Within HSE06 ΔSCF on r²SCAN+rVV10 geometries, an N atom (in C8H25N4Sn; bonded to H, 2 C and Sn; donating an H bond to O) of reacted Sn(NMe2)4 (turned into C8H25N4Sn (with H from the slab, on Hf and O)) on a-HfO₂ (6.7 OH/nm²) (adsorbate coverage of 0.84 per nm²) (remark: not checked against measurements; one small patch, and a learned potential made the glass; other products may be lower) is found to have a N 1s core-level shift (CLS) referenced to N with 2 C and one Sn as bonded neighbors in the isolated Sn(NMe2)4 molecule of 1.09 eV.